We ran DFT-LDA on Fe<sub>2</sub>ZnSi [P4/mmm] (+4.5% strain applied along the [001] axis) and found that its orbital magnetic moment of the most magnetic element is 0.039 μB.